Computed values

Task: estimate the GGA-PBEsol result for the Fr2MoOCl5(100) surface in No. 107 (t_film = 10.9 Å).
Answer: E_surf 0.09 J m-2

Q: What does r²SCAN give for the BaPt3(10-10) surface in No. 166 (t_film = 7.9 Å)?
A: The E_surf is 1.51 J m-2.

Task: estimate the HSEsol+SOC result for the MgTaN2(101) surface in No. 141 (t_film = 3.8 Å).
Answer: E_vac − E_VBM 3.65 eV

Q: What does HSE give for Ga_Zn (site 2 of 2) in Zn3Ta2O8 in No. 15 (1 in every 6 substituted)?
A: The substitution energy is 1.62 eV.

Q: What does vdW-DF3-opt2 give for the ScTlGeCl6(11-20) surface in No. 149 (t_film = 13.4 Å)?
A: The CBM depth below vacuum is 3.75 eV.

Q: What does HSE give for CaPtGe in No. 14?
A: The N(E) within ~0.4 eV of EF is 0.199 states/eV per atom.

Q: What does GGA-PBEsol give for NbNiSi in P4/nmm?
A: The N(E) within ~0.4 eV of EF is 0.682 states/eV per atom.

Task: estimate the HSE06+D3(BJ) result for Hg_i^{×} in CdHg2S2Se in No. 5 (24-atom host supercell, chemical potentials taken from the elemental phases) (remark: doubtful: it includes the strain energy of another functional's geometry).
Answer: defect formation energy 1.71 eV

Q: What does PET-OMat-S (machine-learned potential) give for Ti2Nb2C3 in C2/m?
A: The E_f is -0.73 eV/atom.

Q: What does HSE give for NaAuCo2O4 in No. 12?
A: The density is 7.665 g cm⁻³, the mean nearest-neighbour distance is 1.941 Å, the cell length a is 24.60 Å, the b is 2.887 Å, the lattice parameter c is 4.998 Å and the conventional unit cell angle β is 101.2 deg.

Q: What does HSE give for a neutral Al-on-Cu antisite in IrCu2Al9 in P4/mmm (48-atom cell)?
A: The N(E) within ~0.4 eV of EF is 0.288 states/eV per atom.

Q: What does GGA-PBEsol give for the InGaS2(010) surface in No. 11 (t_film = 11.0 Å)?
A: The CBM depth below vacuum is 3.78 eV.

Q: What does PBEsol+DMFT give for a thin (0001)-oriented layer of HfTa2Nb2 (roughly 10 angstroms thick, using the ordered phase's crystallographic axes)?
A: The calculated band-gap energy is 0.00 eV.

Task: estimate the PET-OMat-S (machine-learned potential) result for Ge_Ga in MnRuCoGa in No. 216 (1 in every 8 substituted).
Answer: substitution energy -0.15 eV

Q: What does GGA-PBEsol give for perovskite YTiO3 in Pnma?
A: The N(E) within ~0.4 eV of EF is 0.392 states/eV per atom, the spin polarisation in the vicinity of the Fermi level is 63.13 % and the highest spin magnetic moment among all atomic sites is 0.659 μB.
Experimentally, YTiO3 (Pnma) has an ordered moment of 0.77 μB (powder, for Ti, low temperature, neutron diffraction).

Task: estimate the r²SCAN result for Nb_Sc in Sc2MoSi2 in No. 127 (1 in every 12 substituted).
Answer: substitution energy 0.13 eV

Task: estimate the LDA result for Sb6S4Te5 in No. 8.
Answer: calculated direct gap Eg,dir 0.383 eV

Task: estimate the GGA-PBEsol result for Cu_Ru in Mo3Ru in No. 223 (1 in every 8 substituted).
Answer: substitution energy 0.38 eV

Q: What does GGA-PBEsol give for V_Ga^{×} (site 4 of 5) in InGa5P2As4 in No. 25 (24-atom host supercell, chemical potentials taken from the elemental phases)?
A: The defect formation energy is 3.10 eV.

Task: estimate the GGA-PBEsol result for La2ScAg in No. 99.
Answer: single-crystal elastic constant C13 28.15 GPa, single-crystal elastic constant C33 45.02 GPa, single-crystal elastic constant C44 31.03 GPa, Poisson's ratio (Hill) 0.246, longitudinal wave speed cL in a polycrystal 3.157 km/s and polycrystalline transverse sound velocity 1.832 km/s

Task: estimate the GW (G₀W₀@r2SCAN) result for Re2SSe2Te in No. 2.
Answer: calculated band-gap energy 1.43 eV

Task: estimate the vdW-DF-C09 result for the (101) surface of Ag5Se4 in I4/m (11.8 Å film).
Answer: N(E) within ~0.2 eV of EF 0.395 states/eV per atom

Task: estimate the r²SCAN result for the CaRuIrSi2(100) surface in No. 119 (t_film = 4.1 Å).
Answer: N(E) within ~0.2 eV of EF 0.630 states/eV per atom

Q: What does HISS give for Si_C in Sc4C2SSe in No. 187 (1 in every 8 substituted)?
A: The N(E) within ~0.4 eV of EF is 0.029 states/eV per atom.